Simulation summary

DFT-r2SCAN predicts that Ti5Al2 (space group C2/m) (at 12 GPa) has a volume of 15.2 Å³/atom.
AM05 predicts that BaPtZn2Si (space group I4mm, #107) has a volume of 20.0 Å³/atom.
DFT-r2SCAN predicts that LiCa2PO (space group P4/mmm) has a heat of formation of -1.96 eV atom⁻¹.
r2SCAN-L predicts that MgRuO4 (space group Pnc2, #30) (-0.8% biaxial strain parallel to (001)) has a volume of 10.5 Å³/atom.